compound	system	theory	remark	result
initially bare Si(100), with buckled dimers (p(2×2)), then modified (added Br: 8.5 per nm²)	recoil ejection of SiBr3 from the surface, kick along the outward normal to the group SiBr3 as a whole, which has 1 Si-Si bond to the surface and whose Si lies 1.48 Å below the highest atom, 1.18 nm² cell at 0 K	RPBE on r2SCAN geometries	the same calculation in r2SCAN missed its lab check on differences between elements' cohesive energies	energy to remove a neutral SiBr3 fragment to infinity without any relaxation 1.49 eV
hydroxylated monoclinic HfO2(001), with 7.6 bridging OH per nm², then modified (OH replaced by F: 0.9 per nm²)	recoil ejection of Hf from the surface, kick along the outward normal to the Hf atom, which has 5 Hf-O and 1 Hf-F bonds to the surface and lies 1.75 Å below the highest atom, 1.06 nm² cell at 0 K	r2SCAN+rVV10 on r2SCAN geometries	not checked against measurements	energy required to fully detach neutral Hf without re-optimisation of any atomic positions 25.38 eV
surface obtained by adding 8.4 F atoms per nm² to the bare (100) face of TiN	recoil ejection of TiF from the surface, kick along the outward normal to the group TiF as a whole, which has 5 Ti-N bonds to the surface and whose Ti lies 1.77 Å below the highest atom, 0.71 nm² cell at 0 K	r2SCAN+rVV10 on r2SCAN geometries	not checked against measurements	energy to remove a neutral TiF fragment to infinity without any relaxation 8.63 eV
α-cristobalite SiO2(101) with a single-silanol density of 4.9 nm⁻², plus 3.7 HF/nm²	recoil ejection of HF from the surface, kick along the outward normal to the group HF as a whole, which has no covalent bonds to the surface and whose F lies 0.45 Å below the highest atom, 1.63 nm² cell at 0 K	r²SCAN	not checked against measurements	energy to remove a neutral HF fragment to infinity without any relaxation 1.33 eV
monolayer of MoS2, then modified (S replaced by 2 O: 5.7 per nm²)	recoil ejection of SO3 from the surface, kick along the outward normal to the group SO3 as a whole with ligands that it shared with its neighbours, which has 1 S-O and 1 O-Mo bonds to the surface and whose S lies 0.71 Å below the highest atom, 1.40 nm² cell at 0 K	r2SCAN+rVV10 on r2SCAN geometries	not checked against measurements	energy to remove a neutral SO3 fragment to infinity without any relaxation 3.60 eV
2×1 reconstructed Si0.5Ge0.5(100) surface, each dimer atom bearing one H, with O added at a density of 1.6 per square nanometre	recoil ejection of SiH from the surface, kick along the outward normal to the group SiH as a whole, which has 2 Si-Ge and 1 Si-O bonds to the surface and whose Si lies 1.36 Å below the highest atom, 1.22 nm² cell at 0 K	r²SCAN	not checked against measurements	energy to remove a neutral SiH fragment to infinity without any relaxation 8.14 eV
fluorinated anatase TiO2(101), with 5.2 terminal F and 5.2 bridging F per nm²	recoil ejection of O from the surface, kick along the outward normal to the O atom, which has 3 O-Ti bonds to the surface and lies 1.99 Å below the highest atom, 1.16 nm² cell at 0 K	r²SCAN	not checked against measurements	energy required to fully detach neutral O without re-optimisation of any atomic positions 8.56 eV
bare monoclinic WO3(001)	recoil ejection of WO from the surface, kick along the outward normal to the group WO as a whole, which has 5 W-O bonds to the surface and whose W lies 1.65 Å below the highest atom, 1.08 nm² cell at 0 K	PBEsol on r2SCAN geometries	not checked against measurements	energy to remove a neutral WO fragment to infinity without any relaxation 19.76 eV
initially bare Al(110), then modified (added F: 6.7 per nm²)	recoil ejection of F from the surface, kick along the outward normal to the F atom, which has 1 F-Al bond to the surface and is outermost, 0.90 nm² cell at 0 K	RPBE on r2SCAN geometries	the same calculation in r2SCAN missed its lab check on differences between elements' cohesive energies	energy required to fully detach neutral F without re-optimisation of any atomic positions 6.90 eV
InAs(110) surface without adsorbates	recoil ejection of In from the surface, kick along the outward normal to the In atom, which has 3 In-As bonds to the surface and lies 0.72 Å below the highest atom, 1.57 nm² cell at 0 K	r²SCAN	not checked against measurements	energy required to fully detach neutral In without re-optimisation of any atomic positions 5.50 eV
reconstructed amorphous Al2O3 with OH, plus 0.9 HF per nm²	recoil ejection of F from the surface, kick along the outward normal to the F atom, which has 1 F-Al bond to the surface and lies 0.72 Å below the highest atom, 1.11 nm² cell at 0 K	RPBE on r2SCAN geometries	not checked against measurements; a learned potential made the glass	energy required to fully detach neutral F without re-optimisation of any atomic positions 6.86 eV
Mo(110), with half a layer of O in threefold hollows (2×1), then modified (added F: 3.6 per nm²)	recoil ejection of F from the surface, kick along the outward normal to the F atom, which has 3 F-Mo bonds to the surface and is outermost, 1.12 nm² cell at 0 K	r²SCAN	this method missed its lab check on differences between elements' cohesive energies	energy required to fully detach neutral F without re-optimisation of any atomic positions 4.95 eV
pristine Cu(110) after an uptake of 2.8 Br atoms nm⁻²	recoil ejection of Br from the surface, kick along the outward normal to the Br atom, which has 2 Br-Cu bonds to the surface and is outermost, 0.72 nm² cell at 0 K	RPBE on r2SCAN geometries	the same calculation in r2SCAN missed its lab check on differences between elements' cohesive energies	energy required to fully detach neutral Br without re-optimisation of any atomic positions 2.79 eV
GaN(0001) with 3/4 ML OH and 1/4 ML H2O on the Ga top layer	recoil ejection of N from the surface, kick along the outward normal to the N atom, which has 4 N-Ga bonds to the surface and lies 2.95 Å below the highest atom, 1.05 nm² cell at 0 K	PBEsol on r2SCAN geometries	not checked against measurements	energy required to fully detach neutral N without re-optimisation of any atomic positions 9.21 eV
β-phase Si3N4(0001) functionalized with 6.0 NH2 nm⁻² and 6.0 NH nm⁻²	recoil ejection of N from the surface, kick along the outward normal to the N atom, which has 3 N-Si bonds to the surface and lies 2.10 Å below the highest atom, 1.50 nm² cell at 0 K	r²SCAN	not checked against measurements	energy required to fully detach neutral N without re-optimisation of any atomic positions 11.58 eV
rearranged form of fluorinated wurtzite ZnO(10-10), with F	recoil ejection of O from the surface, kick along the outward normal to the O atom, which has 3 O-Zn bonds to the surface and lies 1.73 Å below the highest atom, 1.34 nm² cell at 0 K	r2SCAN+rVV10 on r2SCAN geometries	not checked against measurements	energy required to fully detach neutral O without re-optimisation of any atomic positions 6.77 eV
HF/Ge(100) at a coverage of 0.8 HF per nm² (starting from the clean p(2×2) buckled-dimer surface)	recoil ejection of F from the surface, kick along the outward normal to the F atom, which has 1 F-Ge bond to the surface and is outermost, 1.28 nm² cell at 0 K	HSE06 on r2SCAN geometries	the same calculation in r2SCAN missed its lab check on differences between elements' cohesive energies	energy required to fully detach neutral F without re-optimisation of any atomic positions 4.74 eV
(0001) surface of 4H-SiC with every top-layer Si capped by a single H	recoil ejection of C from the surface, kick 25° from the outward normal at a random open azimuth to the C atom, which has 4 C-Si bonds to the surface and lies 2.10 Å below the highest atom, 0.98 nm² cell at 0 K	r2SCAN+rVV10 on r2SCAN geometries	not checked against measurements	energy required to fully detach neutral C without re-optimisation of any atomic positions 13.32 eV
free h-BN monolayer in vacuum	recoil ejection of B from the surface, kick along the outward normal to the B atom, which has 3 B-N bonds to the surface and is outermost, 4.06 nm² cell at 0 K	RPBE on r2SCAN geometries	not checked against measurements	energy required to fully detach neutral B without re-optimisation of any atomic positions 15.95 eV
bare bixbyite In2O3(111)	recoil ejection of O from the surface, kick 25° from the outward normal at a random open azimuth to the O atom, which has 3 O-In bonds to the surface and is outermost, 1.78 nm² cell at 0 K	HSE06 on r2SCAN geometries	not checked against measurements; not converged with the k-mesh	energy required to fully detach neutral O without re-optimisation of any atomic positions 5.80 eV
pristine W(110) after an uptake of 7.1 Cl atoms nm⁻²	recoil ejection of WCl2 from the surface, kick along the outward normal to the group WCl2 as a whole with ligands that it shared with its neighbours, which has 10 W-W and 4 Cl-W bonds to the surface and whose W lies 1.93 Å below the highest atom, 0.85 nm² cell at 0 K	r²SCAN	this method missed its lab check on differences between elements' cohesive energies	energy to remove a neutral WCl2 fragment to infinity without any relaxation 12.39 eV
reconstructed amorphous InGaZnO4 with OH, plus 5.2 HCl per nm²	recoil ejection of ZnCl from the surface, kick along the outward normal to the group ZnCl as a whole, which has 1 Zn-O and 2 Zn-Cl bonds to the surface and whose Zn lies 1.47 Å below the highest atom, 1.16 nm² cell at 0 K	r2SCAN+rVV10 on r2SCAN geometries	not checked against measurements; a learned potential made the glass	energy to remove a neutral ZnCl fragment to infinity without any relaxation 6.36 eV
hydroxylated β-Ga2O3(010), with 5.8 terminal OH and 5.8 bridging OH per nm²	recoil ejection of H from the surface, kick along the outward normal to the H atom, which has 1 H-O bond to the surface and is outermost, 1.37 nm² cell at 0 K	r²SCAN	not checked against measurements	energy required to fully detach neutral H without re-optimisation of any atomic positions 5.37 eV
pristine Ru(0001) after an uptake of 11.9 O atoms nm⁻²	recoil ejection of RuO from the surface, kick along the outward normal to the group RuO as a whole with ligands that it shared with its neighbours, which has 9 Ru-Ru, 2 Ru-O and 2 O-Ru bonds to the surface and whose Ru lies 1.20 Å below the highest atom, 0.76 nm² cell at 0 K	PBEsol on r2SCAN geometries	the same calculation in r2SCAN missed its lab check on differences between elements' cohesive energies	energy to remove a neutral RuO fragment to infinity without any relaxation 11.43 eV